First-principles data

monoclinic ordered Y₂Co₂In₀.₅Ga₀.₅ (C2/m, monoclinic) by r2SCAN meta-GGA → ΔHf -0.30 eV atom⁻¹